## Ga7P2As2Sb3 (Cm), neutral Ga-on-Sb antisite (site 2 of 3), 28-atom cell, from the pure elements
SCAN+rVV10 results
remark: doubtful: it includes the strain energy of another functional's geometry
E_f: 1.00 eV